DFT results

| crystal | space group | method | result |
|---|---|---|---|
| stannite copper cadmium germanium sulfide | - | the study of doping limits (r2SCAN+rVV10, against HSE06's band edges) | n-type doping limit below the CBM 0.593 eV; p-type dopability limit above the valence band edge 0.14 eV |
| InTe2 | Pnnm | HSE | calculated Eg^dir 0.24 eV |